Computed values

crystal; case; functional; remark; d_min(Ti_ads···H_surf), nonbonded [Å]; largest Δd(Ti-Cl) on adsorption [Å]
TiCl4 adsorbed on a diamond (111) slab with each outermost C capped by one H; molecular adsorbate, areal density 1.14 nm⁻²; r²SCAN+rVV10; the gap nearly closes, so it's sensitive to the cell and method; 3.42; 0.014